First-principles data

Crystal & System & Method & Shortest bond from adsorbate H to surface Hf [Å] & Shortest H···N hydrogen-bond distance (surface O-H donor) [Å] & Maximum change in Si–N bond length upon adsorption [Å] & Maximum change in C–N bond length upon adsorption [Å] & Maximum change in Si–H bond length upon adsorption [Å] \\
\hline
SiH(NMe2)3 adsorbed on hydroxylated monoclinic HfO2(001), with 7.6 bridging OH per nm² & molecularly adsorbed at 0.95 per nm² & r²SCAN+rVV10 & 2.31 & 1.83 & 0.031 & 0.023 & 0.015 \\